DFT results

Task: estimate the HSE result for an O vacancy (charge +1; the missing O was bonded to 3 Ga; nearest metals Ga at 1.6 Å, Ga at 1.8 Å, Ga at 2.4 Å, Ga at 3.6 Å and Ga at 3.7 Å) in amorphous InGaZnO_x (In/Ga/Zn molar ratio 1/4/1) (remark: not checked against measurements; a learned potential made the glass).
Answer: energy relative to the mean of the two neighbouring charge states (positive if this form is never stable) 0.88 eV

Task: estimate the HSE result for an O vacancy (charge +1; the missing O was bonded to 2 In and 2 Zn; nearest metals Zn at 1.9 Å, In at 2.0 Å, In at 2.5 Å, Zn at 3.0 Å and Ga at 3.4 Å) in amorphous InGaZnO_x (In/Ga/Zn molar ratio 1/1/2) (remark: not checked against measurements; a learned potential made the glass).
Answer: energy relative to the mean of the two neighbouring charge states (positive if this form is never stable) 0.46 eV

Task: estimate the HSE result for an O vacancy (charge +1; the missing O was bonded to 1 In and 2 Ga; nearest metals Ga at 1.8 Å, Ga at 1.8 Å, In at 2.5 Å, Ga at 3.0 Å and Zn at 3.2 Å) in amorphous InGaZnO_x (In/Ga/Zn molar ratio 1/3/2) (remark: not checked against measurements; a learned potential made the glass).
Answer: energy relative to the mean of the two neighbouring charge states (positive if this form is never stable) 1.01 eV

Q: What does HSE give for an O vacancy holding one H (charge 0; as H on metal; the missing O was bonded to 1 Ga and 3 Zn; nearest metals Zn at 1.7 Å, Zn at 2.0 Å, Ga at 2.2 Å, Zn at 2.3 Å and Ga at 3.3 Å) in amorphous Ga-Zn oxide (Ga:Zn = 1:1) (remark: not checked against measurements; a learned potential made the glass)?
A: The energy relative to the mean of the two neighbouring charge states (positive if this form is never stable) is 0.88 eV.

Task: estimate the HSE result for an O vacancy (charge +1; the missing O was bonded to 3 Ga; nearest metals Ga at 1.9 Å, Ga at 2.1 Å, Ga at 2.2 Å, Zn at 2.9 Å and Ga at 3.0 Å) in amorphous Ga-Zn-O with Ga:Zn = 5:1 (remark: not checked against measurements; a learned potential made the glass; it may ionize in a larger cell).
Answer: energy relative to the mean of the two neighbouring charge states (positive if this form is never stable) 0.57 eV

Task: estimate the HSE result for an O vacancy (charge +1; the missing O was bonded to 3 In; nearest metals In at 1.7 Å, In at 2.2 Å, In at 2.3 Å, In at 3.2 Å and In at 3.6 Å) in amorphous InGaZnO_x (In/Ga/Zn molar ratio 10/1/1) (remark: not checked against measurements; a learned potential made the glass).
Answer: energy relative to the mean of the two neighbouring charge states (positive if this form is never stable) 0.45 eV

Task: estimate the HSE result for an O vacancy holding two H (charge +1; as two H on metals; the missing O was bonded to 1 In and 3 Zn; nearest metals Zn at 2.0 Å, Zn at 2.1 Å, In at 2.2 Å, Zn at 2.8 Å and Zn at 3.3 Å) in amorphous InGaZnO_x (In/Ga/Zn molar ratio 3/1/1) (remark: not checked against measurements; a learned potential made the glass; the structure isn't a minimum in HSE06).
Answer: energy relative to the mean of the two neighbouring charge states (positive if this form is never stable) 2.38 eV

Q: What does HSE give for an O vacancy holding one H (charge 0; as H on metal; the missing O was bonded to 1 Ga and 3 Zn; nearest metals Ga at 1.8 Å, Zn at 2.1 Å, Zn at 2.2 Å, Zn at 3.0 Å and Ga at 3.3 Å) in amorphous Ga-Zn oxide (Ga:Zn = 1:2) (remark: not checked against measurements; a learned potential made the glass)?
A: The energy relative to the mean of the two neighbouring charge states (positive if this form is never stable) is 0.81 eV.

Q: What does HSE give for an O vacancy (charge +1; the missing O was bonded to 2 In and 2 Zn; nearest metals Zn at 1.8 Å, Zn at 2.3 Å, In at 2.4 Å, In at 2.6 Å and Zn at 2.8 Å) in amorphous In-Zn-O with In:Zn = 1:3 (remark: not checked against measurements; a learned potential made the glass; it may ionize in a larger cell)?
A: The energy relative to the mean of the two neighbouring charge states (positive if this form is never stable) is 0.12 eV.

Task: estimate the HSE result for an O vacancy holding one H (charge 0; as H on metal; the missing O was bonded to 2 In and 2 Zn; nearest metals Zn at 1.9 Å, Zn at 2.1 Å, In at 2.1 Å, In at 2.3 Å and In at 3.7 Å) in amorphous InGaZnO_x (In/Ga/Zn molar ratio 5/1/6) (remark: not checked against measurements; a learned potential made the glass).
Answer: energy relative to the mean of the two neighbouring charge states (positive if this form is never stable) 1.33 eV

Task: estimate the HSE result for an O vacancy holding two H (charge +1; as H2; the missing O was bonded to 1 Ga and 2 Zn; nearest metals Ga at 1.8 Å, Zn at 2.6 Å, Zn at 2.8 Å, In at 3.1 Å and Ga at 3.7 Å) in amorphous InGaZnO4 of low density (4.75 g/cm³) (remark: not checked against measurements; a learned potential made the glass; the structure isn't a minimum in HSE06).
Answer: energy relative to the mean of the two neighbouring charge states (positive if this form is never stable) 0.99 eV

Q: What does HSE give for an O vacancy (charge +1; the missing O was bonded to 1 Ga and 2 Zn; nearest metals Ga at 1.8 Å, Zn at 1.8 Å, Zn at 1.8 Å, Zn at 3.1 Å and Zn at 3.4 Å) in amorphous Ga-Zn-O with Ga:Zn = 1:5 (remark: not checked against measurements; a learned potential made the glass)?
A: The energy relative to the mean of the two neighbouring charge states (positive if this form is never stable) is 0.90 eV.

Q: What does HSE give for an O vacancy (charge +1; the missing O was bonded to 2 In, 1 Ga and 1 Zn; nearest metals Ga at 1.8 Å, In at 2.2 Å, In at 2.6 Å, Zn at 2.7 Å and Ga at 3.7 Å) in amorphous InGaZnO_x (In/Ga/Zn molar ratio 3/1/2) (remark: not checked against measurements; a learned potential made the glass; it may ionize in a larger cell)?
A: The energy relative to the mean of the two neighbouring charge states (positive if this form is never stable) is 0.49 eV.

Q: What does HSE give for an O vacancy holding one H (charge 0; as H on metal; the missing O was bonded to 3 Ga; nearest metals Ga at 1.8 Å, Ga at 2.0 Å, Ga at 2.1 Å, Ga at 3.2 Å and Ga at 3.4 Å) in amorphous Ga2O3 (remark: not checked against measurements; a learned potential made the glass)?
A: The energy relative to the mean of the two neighbouring charge states (positive if this form is never stable) is 0.69 eV.

Task: estimate the HSE result for an O vacancy (charge +1; the missing O was bonded to 2 In and 2 Ga; nearest metals In at 2.1 Å, Ga at 2.3 Å, In at 2.3 Å, Ga at 2.4 Å and In at 3.0 Å) in amorphous InGaZnO_x (In/Ga/Zn molar ratio 3/2/1) (remark: not checked against measurements; a learned potential made the glass; it may ionize in a larger cell).
Answer: energy relative to the mean of the two neighbouring charge states (positive if this form is never stable) 0.17 eV

Task: estimate the HSE result for an O vacancy holding one H (charge 0; as H on metal; the missing O was bonded to 3 In; nearest metals In at 2.0 Å, In at 2.0 Å, In at 2.7 Å, In at 3.4 Å and In at 3.5 Å) in amorphous In-Zn-O with In:Zn = 2:1 (remark: not checked against measurements; a learned potential made the glass; it may ionize in a larger cell).
Answer: energy relative to the mean of the two neighbouring charge states (positive if this form is never stable) 1.82 eV

Q: What does HSE give for an O vacancy holding one H (charge 0; as H on metal; the missing O was bonded to 1 In and 2 Ga; nearest metals Ga at 1.6 Å, Ga at 1.7 Å, In at 2.9 Å, Ga at 3.1 Å and Ga at 3.2 Å) in amorphous In-Ga oxide (In:Ga = 1:2) (remark: not checked against measurements; a learned potential made the glass)?
A: The energy relative to the mean of the two neighbouring charge states (positive if this form is never stable) is 1.17 eV.

Task: estimate the HSE result for an O vacancy holding one H (charge 0; as H on metal; the missing O was bonded to 3 Ga; nearest metals Ga at 1.6 Å, Ga at 2.1 Å, Ga at 2.1 Å, Zn at 3.4 Å and Ga at 3.5 Å) in amorphous Ga-Zn oxide (Ga:Zn = 2:1) (remark: not checked against measurements; a learned potential made the glass).
Answer: energy relative to the mean of the two neighbouring charge states (positive if this form is never stable) 0.74 eV

Q: What does HSE give for an O vacancy holding two H (charge +1; as H2; the missing O was bonded to 1 In, 2 Ga and 1 Zn; nearest metals Ga at 2.1 Å, Ga at 2.3 Å, In at 2.4 Å, Zn at 2.8 Å and Ga at 3.4 Å) in amorphous InGaZnO_x (In/Ga/Zn molar ratio 2/3/1) (remark: not checked against measurements; a learned potential made the glass)?
A: The energy relative to the mean of the two neighbouring charge states (positive if this form is never stable) is 1.25 eV.

Q: What does HSE give for an O vacancy (charge +1; the missing O was bonded to 1 In, 1 Ga and 2 Zn; nearest metals Ga at 1.9 Å, Zn at 2.2 Å, Zn at 2.2 Å, In at 2.9 Å and Ga at 3.2 Å) in amorphous InGaZnO_x (In/Ga/Zn molar ratio 4/2/3) (remark: not checked against measurements; a learned potential made the glass)?
A: The energy relative to the mean of the two neighbouring charge states (positive if this form is never stable) is 0.71 eV.

Q: What does HSE give for an O vacancy (charge +1; the missing O was bonded to 1 Ga and 2 Zn; nearest metals Ga at 1.6 Å, Zn at 1.7 Å, Zn at 2.6 Å, Ga at 3.0 Å and Zn at 3.7 Å) in amorphous InGaZnO_x (In/Ga/Zn molar ratio 1/3/6) (remark: not checked against measurements; a learned potential made the glass)?
A: The energy relative to the mean of the two neighbouring charge states (positive if this form is never stable) is 0.52 eV.

Q: What does HSE give for an O vacancy (charge +1; the missing O was bonded to 2 In and 1 Zn; nearest metals In at 2.0 Å, Zn at 2.1 Å, In at 2.2 Å, In at 3.1 Å and In at 3.3 Å) in amorphous In-Zn-O with In:Zn = 1:1 (remark: not checked against measurements; a learned potential made the glass; it may ionize in a larger cell)?
A: The energy relative to the mean of the two neighbouring charge states (positive if this form is never stable) is 0.85 eV.

Q: What does HSE give for an O vacancy (charge +1; the missing O was bonded to 1 In and 2 Zn; nearest metals Zn at 1.6 Å, Zn at 1.7 Å, Zn at 2.7 Å, In at 3.0 Å and In at 3.1 Å) in amorphous InGaZnO_x (In/Ga/Zn molar ratio 1/1/4) (remark: not checked against measurements; a learned potential made the glass; it may ionize in a larger cell)?
A: The energy relative to the mean of the two neighbouring charge states (positive if this form is never stable) is 0.36 eV.

Q: What does HSE give for an O vacancy (charge +1; the missing O was bonded to 1 Ga and 3 Zn; nearest metals Zn at 1.8 Å, Zn at 1.8 Å, Zn at 2.1 Å, Ga at 2.7 Å and In at 3.5 Å) in amorphous InGaZnO_x (In/Ga/Zn molar ratio 1/2/1) (remark: not checked against measurements; a learned potential made the glass; it may ionize in a larger cell)?
A: The energy relative to the mean of the two neighbouring charge states (positive if this form is never stable) is 0.65 eV.

Task: estimate the HSE result for an O vacancy (charge +1; the missing O was bonded to 2 In, 1 Ga and 1 Zn; nearest metals In at 2.4 Å, In at 2.4 Å, Zn at 2.5 Å, Ga at 2.7 Å and Ga at 3.2 Å) in amorphous In-Ga-Zn oxide (In:Ga:Zn = 2:1:3) (remark: not checked against measurements; a learned potential made the glass; it may ionize in a larger cell).
Answer: energy relative to the mean of the two neighbouring charge states (positive if this form is never stable) 1.16 eV

Task: estimate the HSE result for an O vacancy (charge +1; the missing O was bonded to 1 In and 2 Ga; nearest metals Ga at 1.8 Å, Ga at 1.9 Å, In at 2.3 Å, In at 3.5 Å and Ga at 3.6 Å) in amorphous In-Ga-O with In:Ga = 1:1 (remark: not checked against measurements; a learned potential made the glass).
Answer: energy relative to the mean of the two neighbouring charge states (positive if this form is never stable) 1.18 eV

Task: estimate the HSE result for an O vacancy holding one H (charge 0; as H on metal; the missing O was bonded to 3 In and 1 Zn; nearest metals Ga at 1.7 Å, In at 1.8 Å, In at 2.3 Å, Zn at 2.9 Å and In at 3.6 Å) in amorphous InGaZnO_x (In/Ga/Zn molar ratio 2/1/1) (remark: not checked against measurements; a learned potential made the glass).
Answer: energy relative to the mean of the two neighbouring charge states (positive if this form is never stable) 1.35 eV

Task: estimate the HSE result for an O vacancy (charge +1; the missing O was bonded to 2 In and 1 Ga; nearest metals In at 1.5 Å, Ga at 2.6 Å, In at 2.7 Å, Zn at 3.2 Å and In at 4.7 Å) in amorphous InGaZnO_x (In/Ga/Zn molar ratio 4/1/1) (remark: not checked against measurements; a learned potential made the glass).
Answer: energy relative to the mean of the two neighbouring charge states (positive if this form is never stable) 0.72 eV